Calculated properties

DFT (r2SCAN) gives Gd4MgIr [F-43m] an elastic constant C11 of 89.9 GPa, an elastic constant C12 of 38.6 GPa and an elastic constant C44 of 24.7 GPa. DFT (r2SCAN) gives Cs2CdV2O6Cl2 [Cm] an elastic constant C46 of -0.4 GPa. DFT (r2SCAN) predicts that Rh3PdPt4 [I4/mmm] has an elastic constant C11 of 324 GPa, an elastic constant C12 of 183 GPa, an elastic constant C13 of 181 GPa, an elastic constant C33 of 317 GPa, an elastic constant C44 of 114 GPa and an elastic constant C66 of 128 GPa. r2SCAN+rVV10 predicts that Ba₄N₂F [R3̄m, rhombohedral] has an elastic constant C11 of 64.3 GPa, an elastic constant C12 of 23.4 GPa, an elastic constant C13 of 14.3 GPa, an elastic constant C33 of 46.1 GPa, an elastic constant C44 of 0.7 GPa and an elastic constant C14 of 0.2 GPa. DFT (r2SCAN) gives Zr₅Fe₄Zn [P4/mmm, tetragonal] an elastic constant C11 of 217 GPa, an elastic constant C12 of 74.5 GPa, an elastic constant C13 of 75.6 GPa, an elastic constant C33 of 199 GPa, an elastic constant C44 of 33.8 GPa and an elastic constant C66 of 43.0 GPa. DFT (r2SCAN) predicts that La4Al3Sn [Pmm2] has an elastic constant C44 of 23.7 GPa, an elastic constant C55 of 15.6 GPa and an elastic constant C66 of 52.9 GPa. r2SCAN+U predicts that BaLaNiNbO6 [P1] has an elastic constant C44 of 81.9 GPa, an elastic constant C55 of 81.7 GPa, an elastic constant C66 of 65.2 GPa, an elastic constant C14 of -0.6 GPa, an elastic constant C15 of 0.9 GPa and an elastic constant C16 of 5.1 GPa. DFT (r2SCAN) predicts that YSiF₇ [P2₁/c, monoclinic] has an elastic constant C44 of 70.9 GPa, an elastic constant C55 of 58.4 GPa, an elastic constant C66 of 53.7 GPa, an elastic constant C15 of 17.8 GPa, an elastic constant C25 of -21.5 GPa and an elastic constant C35 of 6.5 GPa. DFT (r2SCAN) predicts that NdScGe [I4/mmm] has an elastic constant C11 of 124 GPa, an elastic constant C12 of 45.5 GPa, an elastic constant C13 of 37.6 GPa, an elastic constant C33 of 152 GPa, an elastic constant C44 of 42.3 GPa and an elastic constant C66 of 68.5 GPa. DFT (r2SCAN) gives La₂Y₃Rh₂ [C2/m, monoclinic] an elastic constant C44 of 22.3 GPa, an elastic constant C55 of 18.6 GPa, an elastic constant C66 of 24.7 GPa, an elastic constant C15 of 2.4 GPa, an elastic constant C25 of -1.8 GPa and an elastic constant C35 of -3.4 GPa. DFT (r2SCAN) predicts that Pd₆Au₅Bi [Immm, orthorhombic] has an elastic constant C44 of 65.2 GPa, an elastic constant C55 of 34.7 GPa and an elastic constant C66 of 63.1 GPa. r2SCAN+rVV10 predicts that ScPSe₂S₂ [P1̄, triclinic] has an elastic constant C45 of 1.0 GPa, an elastic constant C46 of -1.9 GPa and an elastic constant C56 of 2.1 GPa. r2SCAN+rVV10 predicts that CsYbBr3 [Pm-3m] has an elastic constant C11 of 60.4 GPa, an elastic constant C12 of 8.1 GPa and an elastic constant C44 of 9.7 GPa. r2SCAN+rVV10 predicts that Ba₂YS₃ [C2/m, monoclinic] has an elastic constant C44 of 48.6 GPa, an elastic constant C55 of 48.9 GPa, an elastic constant C66 of 36.9 GPa, an elastic constant C15 of -18.1 GPa, an elastic constant C25 of 18.9 GPa and an elastic constant C35 of 0.6 GPa. DFT (r2SCAN) gives Ti₃Pt₅ [Ibam, orthorhombic] an elastic constant C44 of 94.5 GPa, an elastic constant C55 of 91.2 GPa and an elastic constant C66 of 49.9 GPa. DFT (r2SCAN) gives CaRh₆In₅ [Cmmm, orthorhombic] an elastic constant C11 of 252 GPa, an elastic constant C12 of 88.1 GPa, an elastic constant C13 of 113 GPa, an elastic constant C22 of 249 GPa, an elastic constant C23 of 113 GPa and an elastic constant C33 of 222 GPa.